Simulation summary

According to r²SCAN+rVV10 with HSE06 band edges, the selenium self-interstitial in ZnMgSe$_{2}$ (Pmn2$_{1}$, #31) has a (0/+1) level relative to the valence band maximum of 0.53 eV, a (0/+1) level's depth below the conduction band minimum of 2.48 eV, a (−2/0) level relative to the valence band maximum of 2.72 eV and a (−2/0) level's depth below the conduction band minimum of 0.29 eV.
At the r2SCAN meta-GGA level, the (110) surface of Ca$_{4}$SbAsO (I4mm, #107) (outermost layer half a layer of Ca, subsurface Ca$_{2}$SbAsO, from the bulk band edges) shows a conduction band minimum below the vacuum level of 1.12 eV.
According to r2SCAN meta-GGA, the (103) surface of BaMn2P2 (I4/mmm) (ending in Mn over P, from the bulk band edges) has an ionization energy of 3.47 eV.
At the r²SCAN with HSE06 band edges level, a phosphorus antisite on the arsenic site in Be$_{2}$Si$_{2}$As$_{3}$P (C2, #5) (growth environment most conducive to this defect, lattice site 4c (0.25, 0.26, 0.77)) shows a formation energy (charge 0, Fermi level at VBM) of 0.03 eV.